- Ag [No. 225], unsupported Ø 1.55 nm nanowire with [100] axial orientation, made, 45 atoms per repeat: RPBE on rescaled r²SCAN geometries (remark: this method missed its lab check on elements' work functions) Φ 4.00 eV
- cobalt silicide CoSi$_2$ [No. 225], self-supporting film (orientation (111), thickness 1.23 nm), 12 atomic layers, both faces Si-terminated and cut 0.77 Å above the next Co layer, with 8.2 O atoms/nm² adsorbed in an ordered layer on the top face: PBEsol on rescaled r²SCAN geometries (remark: this method missed its lab check on elements' work functions) mean work function φ (upper and lower surfaces) 6.01 eV
- Al [No. 225], self-supporting film (orientation (110), thickness 0.71 nm), 5 atomic layers: PBEsol on rescaled r²SCAN geometries (remark: this method missed its lab check on elements' work functions) Φ 4.02 eV
- CuAl2 [I4/mcm], free-standing 1.84 nm thick (110) film, 17 atomic layers, both faces Al-terminated and cut 1.35 Å above the next Al layer, with 4.9 H atoms/nm² adsorbed in an ordered layer on the top face: RPBE on rescaled r²SCAN geometries (remark: this method missed its lab check on elements' work functions) mean work function φ (upper and lower surfaces) 4.23 eV
- pseudomorphic Cu on Nb(110), 3 monolayers: r²SCAN+rVV10 electron work function 4.65 eV, shortest interfacial bond length to substrate Nb 2.64 Å, average Bader charge of the first-layer atoms -0.30 e, surface-layer spin moment per atom, magnitude, from Hirshfeld analysis 0.00 Bohr magnetons, d-band centre of the outermost atomic layer, referenced to the Fermi energy -2.09 eV
- ZrN [Fm-3m], free-standing 0.78 nm diameter [100] nanowire, 18 atoms per repeat, as Zr9N9: RPBE on rescaled r²SCAN geometries (remark: this method missed its lab check on elements' work functions) Φ 2.10 eV
- initially unpassivated molybdenum (100) surface with sulfur adsorbed to an areal density of 2.5 atoms/nm², 0.79 nm² cell: r²SCAN+rVV10 (remark: r2SCAN+rVV10's magnetism here may be an artefact; this method missed its lab check on level shifts) WF 4.06 eV, ΔΦ relative to the unmodified surface -0.09 eV
- single-atom Zn on a suspended graphene sheet with a 4N-substituted divacancy rim, where it lands, in a periodic sheet of 70 atoms: r²SCAN+rVV10 vacuum level on the atom's side minus Fermi level 4.15 eV
- NO adlayer on the Rh(211) surface, 1.07 nm² cell: rev-vdW-DF2 Φ(θ = 13.1 nm⁻²) 6.02 eV, average net Bader charge on each adsorbate at 13.1 nm^-2 -0.35 e, Φ(θ = 14.1 nm⁻²) 6.04 eV, average net Bader charge on each adsorbate at 14.1 nm^-2 -0.35 e, Φ(θ = 16.9 nm⁻²) 6.00 eV, average net Bader charge on each adsorbate at 16.9 nm^-2 -0.36 e
- CH$_3$* on Al/Co-terminated CoAl(110), 0.91 nm² cell: rev-vdW-DF2 Φ(θ = 1.1 nm⁻²) 4.65 eV, average net Bader charge on each adsorbate at 1.1 nm^-2 -0.58 e, Φ(θ = 3.3 nm⁻²) 4.06 eV, average net Bader charge on each adsorbate at 3.3 nm^-2 -0.60 e, Φ(θ = 4.4 nm⁻²) 3.79 eV, average net Bader charge on each adsorbate at 4.4 nm^-2 -0.61 e
- an adlayer of CN on Al/Ir-terminated IrAl(110), 1.02 nm² cell: rev-vdW-DF2 (remark: at best metastable in rev-vdW-DF2; a forced packing, past saturation) Φ(θ = 12.7 nm⁻²) 8.74 eV, average net Bader charge on each adsorbate at 12.7 nm^-2 -0.55 e
- H adatom layer on NiAl(110) terminated by both Al and Ni atoms, 0.94 nm² cell: rev-vdW-DF2 Φ(θ = 14.9 nm⁻²) 4.64 eV, average net Bader charge on each adsorbate at 14.9 nm^-2 -0.51 e, Φ(θ = 17.0 nm⁻²) 4.65 eV, average net Bader charge on each adsorbate at 17.0 nm^-2 -0.52 e